Dy4Ir7Ge6 (Im-3m): theory against experiment

Lattice constant a
- calculated, DFT (PBEsol): 8.289 Å
- lab: 8.322 Å (U4Re7Si6 type)